* bare (0001) surface of α-Al<sub>2</sub>O<sub>3</sub>, surface Al atom (bonded to 3 O, and to N of the adsorbate; 0.3 Å above the adsorbate-free surface's top heavy atom; one of 3 alike) beside intact adsorbed Zr(NMe2)4, coverage 0.73 × 10¹⁴ cm⁻²: r²SCAN ΔSCF on r²SCAN+rVV10 geometries (remark: its lab check passed, but had no case like this) core-level Al 2p3/2 binding-energy shift (relative to the substrate's own line) -0.65 eV, initial-state part of the Al 2p3/2 shift (relative to the substrate's own line) -0.78 eV, final-state (screening) part of the Al 2p3/2 shift (relative to the substrate's own line) 0.13 eV